compound; symmetry; method; magnetic moment [Bohr magnetons per atom]
Pd3Si2S6; R-3m; rev-vdW-DF2; 0.00